{"compound": "Y₂BiO₂", "space_group": "I4/mmm", "system": "Sn dopant on a Bi site (SnBi), substitution level 1/5", "method": "HSE", "substitution energy E_sub [eV]": 0.6}
{"compound": "Mg₂Al₂S₂Se₃", "system": "neutral Al on the Mg site (AlMg) in a sheet, 36-atom supercell", "method": "HSE", "remark": "doubtful", "net spin magnetisation per cell [Bohr magnetons]": 0.500, "maximum atom-resolved spin moment [Bohr magnetons]": 0.024}
{"compound": "InGa₇Te₂Se₆", "space_group": "P1", "system": "S dopant on a Te site (STe) (next to 1 Ga and 2 In), substitution level 1/4", "method": "PET-OMAD-S+D3(BJ) (machine-learned potential)", "substitution energy E_sub [eV]": -1.1}
{"compound": "Cs₂LaLuS₄", "space_group": "P-3m1", "system": "Hf dopant on a La site (HfLa), substitution level 1/4", "method": "HSE", "substitution energy E_sub [eV]": 2.2}
{"compound": "rhombohedral KNbO₃", "system": "Y dopant on a Nb site (YNb), substitution level 1/7", "method": "r²SCAN", "substitution energy E_sub [eV]": 3.2}
{"compound": "In2SSeTe", "space_group": "Cm", "method": "rev-vdW-DF2", "calculated electronic band gap [eV]": 0.0}
{"compound": "(10-10)-oriented Y₃ZnAl₂ surface", "space_group": "P-3m1", "system": "4.4 Å thin film", "method": "DFT-LDA", "WF [eV]": 3.4}
{"compound": "CsClF₆", "space_group": "R-3", "method": "GGA-PBEsol", "remark": "doubtful", "conduction-band effective mass [mₑ]": 3.02}